First-principles data

[MACE-MPA-0 (machine-learned potential)] Sc3CoIn2 (space group P4/mmm): cell volume per atom = 20.1 Å^3/atom
[r2SCAN] Ga5AlAs2Sb4 (space group Cm), neutral vacant As site (next to 4 Ga), 36-atom host supercell, chemical potentials taken from the elemental phases (remark: doubtful: a label or description may not fit the structure that was computed): ΔEf = 2.91 eV
[HSEsol] TiTa2NbC4 (110) (space group P4mm), d_slab = 4.4 Å: computed energy gap = 0.00 eV
[HSE06] HfNiP (010) (space group Pnma), d_slab = 7.3 Å (remark: doubtful: it includes the strain energy of another functional's geometry): surface energy per unit area = 2.25 J/m²
[HSE06] Ac4Cu2Ag2O4SeS3 (space group Fmm2): mean separation ⟨d⟩ between silver and its 6 closest neighbors = 2.748 angstrom
[r2SCAN] high-pressure clinoenstatite (MgSiO3) (space group C2/c), B substituting for Si, 1 in 8: substitution energy = 3.95 eV
[rVV10] 14H-PbI2, nanosheet, 2L: CBM depth below vacuum = 4.10 eV
[optB88-vdW] ScNi6P4 (space group P-6m2): density of states within about 0.4 eV of the Fermi energy = 0.540 states/eV per atom
[PBEsol] CrTi2ZrN4 (space group P4/mmm), Sn incorporated on the Zr sublattice, 1/4 substitution: density of states within about 0.4 eV of the Fermi energy = 0.408 states/eV per atom, spin polarization around the Fermi energy = 3.08 %, largest single-site spin moment (m_max) = 2.240 Bohr magnetons
[LDA] NbIrCo (space group P63/mmc): cell volume per atom = 13.4 Å^3/atom
[PBEsol] Al2InGa3PAs5 (space group R3): hole conductivity effective mass (directional harmonic mean) = 0.157 mₑ, median of the optical transition energies = 3.737 eV, mixing energy relative to In3Ga3PAs5 and Al3Ga3PAs5 in the R3 structure = -0.723 meV/atom
[OFR2] C11b Cr2Al (space group I4/mmm), In incorporated on the Al sublattice, 1/9 substitution (remark: doubtful: the average over energy may be far from the value at the Fermi level itself, and can even change the other way): density of states within about 0.4 eV of the Fermi energy = 0.767 states/eV per atom
[vdW-DF2] RhPd4Cu5 (space group P4/mmm), neutral vacant Cu site (site 2 of 3), supercell size: 40 atoms: density of states within about 0.4 eV of the Fermi energy = 1.054 states/eV per atom, spin polarization around the Fermi energy = -11.06 %, net magnetic moment of the simulation cell (spin only) = 5.117 Bohr magnetons, largest single-site spin moment (m_max) = 0.810 Bohr magnetons
[LDA] Ca3Pd2Ag (space group P4/mmm), Au incorporated on the Ag sublattice, 1/4 substitution: density of states within about 0.4 eV of the Fermi energy = 0.401 states/eV per atom
[PBEsol] AuSn2Sb (11-20) (space group R3m), d_slab = 6.2 Å (remark: doubtful): density of states within about 0.2 eV of the Fermi energy = 0.407 states/eV per atom
[PET-MAD-S 1.6+D3(BJ) (machine-learned potential)] WMoSSe3 (space group Pm): enthalpy of formation = -0.78 eV per atom